Simulation summary

Formula & System & Method & Remark & Sole stable charge state within the GaAs band gap [e] \\
\hline
As dangling bond (backed by two Ga) with S in place of the As near the interface of Al2O3 on As-terminated GaAs(001) & 0.7 Å into the GaAs from interface 1, the upper As-terminated (001) face of GaAs against Al2O3 & TASK & one site in one model; shallow levels aren't counted & 0.00 \\